crystal  symmetry  system  functional  remark  result
(101)-oriented Ge1 Mn2 Se4 surface  I-42m  d_slab = 15.2 Å  DFT-PBEsol  not the ground state  net magnetic moment 1.4 μB/atom
Al2 H2 O10 Se1 Te1  C2  -  DFT (r2SCAN)  -  mean distance from Te to its 4 nearest neighbours 1.806 Å; mean distance from Se to its 4 nearest neighbours 1.650 Å
SrIrBN  P4/nmm  (100) surface, 13.1 Å film  HSE12  -  theoretical band gap 0.0 eV
rock-salt InSe  Fm-3m  (001) surface, 14.5 Å film  r2SCAN+SOC  -  surface energy 0.2 J/m2
LaNiSi2  -  (11-20) film, about 8 Å thick (on the ordered crystal's own axes)  vdW-DF-cx  -  density of states within about 0.2 eV of the Fermi level 0.412 states/eV per atom
Ru1 V2  -  (0001)-oriented film, approximately 13 Å thick, {111} in cubic notation, with chromium replacing the outermost vanadium  hybrid DFT (HSE06)  -  work function 4.5 eV
(11-20)-oriented N1 Pd1 Ti2 surface  R-3m  d_slab = 8.8 Å  HISS  -  work function 3.3 eV
Nb5 S4  I4/m  substitutional Te impurity at the S site, substituted fraction x = 1/12  rMS-RPBEl  -  density of states within about 0.4 eV of the Fermi level 0.495 states/eV per atom
Sn2 V1  P6222  -  MGGAC  -  net magnetic moment 0.3 μB/atom
(11-20)-oriented La1 O6 Pt1 Sb1 surface  P312  d_slab = 10.5 Å  vdW-DF2  -  electron affinity 5.6 eV
CdGeN2  I-42d  (110) surface, 3.5 Å film  r2SCAN+D3(BJ)  -  ionization energy 5.5 eV
Al1 In3 N4 O4 Zn4  P1  -  DFT (r2SCAN)  -  onset of strong absorption (10 per μm) 2.664 eV; reflectance at 589 nm 16.93 %; refractive index at 589 nm 2.341; extinction coefficient at 589 nm 0.332; refractive index at 193 nm 2.123; extinction coefficient at 193 nm 0.940
(100)-oriented Al1 As2 B2 P1 surface  Imm2  d_slab = 7.0 Å  HSE12s  -  theoretical smallest direct gap 1.287 eV
(100)-oriented Al2 As1 In1 P2 surface  I-4m2  d_slab = 4.0 Å  hybrid DFT (HSE06)  -  surface energy 0.6 J/m2
(101)-oriented Cu2 La2 Mg1 surface  P4/mbm  d_slab = 3.5 Å  optPBE-vdW  doubtful: it includes the strain energy of another functional's geometry  surface energy 1.1 J/m2
Al1 B2 La3 Pt9  P-3m1  substitutional Lu impurity at the La site (6-fold site), substituted fraction x = 1/6  r2SCAN+SOC  doubtful: it includes the strain energy of another functional's geometry  substitution energy 0.3 eV